Calculated properties

[DFT (r2SCAN)] fluorine interstitial in low-density a-InGaZnO4 with a density of 4.75 g cm⁻³, Q = -1, fluoride ion, CN = 2, F–Zn/F–In distances 2.02/2.17 Å (remark: a learned potential made the glass): highest harmonic wavenumber of the defect's atoms, with the host held = 394 cm-1, Bader charge of that F = -0.80 e